At the r2SCAN+U+rVV10 level, Ni(H2PO4)2·2H2O in P21/c shows an isochoric specific heat at 298 K of 0.881 J/(g K).

According to r²SCAN, monoclinic Ag2TeO5 in Cc, No. 9 has an isochoric specific heat at 298 K of 0.369 J/(g K).

According to r2SCAN+rVV10, hexagonal BN (boron nitride) in P-6m2, No. 187 has an isochoric specific heat at 298 K of 0.781 J/(g K).

At the r2SCAN+rVV10 level, monoclinic Se2S in P21, No. 4 shows an isochoric specific heat at 298 K of 0.367 J/(g K).

At the r²SCAN level, orthorhombic CuLuS2 in Pnma, No. 62 shows an isochoric specific heat at 298 K of 0.306 J/(g K).

At the r2SCAN+rVV10 level, rhombohedral Al2Mg3Se6 in R3, No. 146 shows an isochoric specific heat at 298 K of 0.414 J/(g K).

At the r²SCAN level, Dy3BeCrS7 in P63 shows an isochoric specific heat at 298 K of 0.343 J/(g K).

At the r2SCAN+rVV10 level, TlSn2Cl5 in I4/mcm shows an isochoric specific heat at 298 K of 0.312 J/(g K).

According to r2SCAN+rVV10, tetragonal AlCd2AgSe4 in I-42m, No. 121 has an isochoric specific heat at 298 K of 0.279 J/(g K).

According to r²SCAN, orthorhombic Ca4NF5 in Immm, No. 71 has an isochoric specific heat at 298 K of 0.804 J/(g K).

At the r2SCAN+rVV10 level, cubic ZrCa6Se8 in Fm-3m, No. 225 shows an isochoric specific heat at 298 K of 0.369 J/(g K).

At the r²SCAN level, tetragonal zinc orthotitanate shows an isochoric specific heat at 298 K of 0.563 J/(g K).

According to r2SCAN+rVV10, triclinic C3H5NS2 in P-1, No. 2 has an isochoric specific heat at 298 K of 0.921 J/(g K).

At the r2SCAN+rVV10 level, orthorhombic BPSe4 in I222, No. 23 shows an isochoric specific heat at 298 K of 0.355 J/(g K).

At the r2SCAN+rVV10 level, triclinic Pb2Se5 in P1, No. 1 shows an isochoric specific heat at 298 K of 0.210 J/(g K).

At the r2SCAN+U level, orthorhombic MnMg2O4 in Cmmm, No. 65 shows an isochoric specific heat at 298 K of 0.738 J/(g K).

At the r2SCAN+U level, rhombohedral TiNiF6 in R-3, No. 148 shows an isochoric specific heat at 298 K of 0.737 J/(g K).

At the r2SCAN+rVV10 level, C8H10Mn3N8O10 in P21/c shows an isochoric specific heat at 298 K of 0.892 J/(g K).

At the r²SCAN level, AlTa3(PO4)6 in R3 shows an isochoric specific heat at 298 K of 0.472 J/(g K).

According to r2SCAN+rVV10, tetragonal Hg2SiTe4 in I-4, No. 82 has an isochoric specific heat at 298 K of 0.178 J/(g K).

At the r2SCAN+rVV10 level, tetragonal ZnCd2MgSe4 in I-4, No. 82 shows an isochoric specific heat at 298 K of 0.300 J/(g K).

According to r2SCAN+rVV10, monoclinic ordered MgTe0.5Se0.5 in Cm, No. 8 has an isochoric specific heat at 298 K of 0.363 J/(g K).

According to r²SCAN, orthorhombic NbO(PO4) (niobyl phosphate) in Pna21, No. 33 has an isochoric specific heat at 298 K of 0.570 J/(g K).

At the r2SCAN+U level, orthorhombic CuFeO5P in Pnma, No. 62 shows an isochoric specific heat at 298 K of 0.597 J/(g K).

According to r²SCAN, orthorhombic ZnCa2AsP in Cmc21, No. 36 has an isochoric specific heat at 298 K of 0.464 J/(g K).

According to r2SCAN+rVV10, Ag2CdSiTe2Se2 in Fmm2 has an isochoric specific heat at 298 K of 0.246 J/(g K).

At the r2SCAN+U level, ε-ferric oxyhydroxide in Pmn21, No. 31 shows an isochoric specific heat at 298 K of 0.683 J/(g K).

According to r²SCAN, Cd2SnSiP4 in I-4 has an isochoric specific heat at 298 K of 0.354 J/(g K).

At the r2SCAN+rVV10 level, WMoTeSe3 in P-6m2 shows an isochoric specific heat at 298 K of 0.216 J/(g K).

At the r²SCAN level, rhombohedral RuCaF6 in R-3, No. 148 shows an isochoric specific heat at 298 K of 0.654 J/(g K).

At the r²SCAN level, orthorhombic MgAgF3 in Pnma, No. 62 shows an isochoric specific heat at 298 K of 0.570 J/(g K).

According to r²SCAN, monoclinic NbSbO5 in C2/c, No. 15 has an isochoric specific heat at 298 K of 0.433 J/(g K).